Calculations on Pb3Sn3S4TeSe [Cm, #8] with HSE06 (remark: doubtful: it includes the strain energy of another functional's geometry) yield an energy of mixing from Pb3Sn3S4Se2 and Pb3Sn3S4Te2 in the P3m1 structure of 3.754 meV/atom.